Simulation summary

Task: estimate the r2SCAN result for Co3Ga2Al2 in R-3m.
Answer: mean atomic volume 12.9 A^3/atom

Task: estimate the r2SCAN result for rhombohedral Ca4Zn3Ga in R-3m, No. 166.
Answer: mean atomic volume 24.4 A^3/atom

Q: What does r2SCAN give for CaMgIn6 in P-6m2?
A: The mean atomic volume is 25.2 A^3/atom.

Task: estimate the r2SCAN+U result for tetragonal Ra2CuPoO6 in I4/mmm, No. 139.
Answer: mean atomic volume 15.1 A^3/atom

Task: estimate the r2SCAN+U+rVV10 result for monoclinic MnNpBr5 in C2/c, No. 15.
Answer: mean atomic volume 35.8 A^3/atom

Q: What does r2SCAN give for tetragonal ScCu2Au in I4/mmm, No. 139?
A: The mean atomic volume is 15.1 A^3/atom.

Task: estimate the r2SCAN result for Y2Tc2O7 in Fd-3m.
Answer: mean atomic volume 12.1 A^3/atom

Task: estimate the r2SCAN+rVV10 result for La4SeS5 in Immm.
Answer: mean atomic volume 28.8 A^3/atom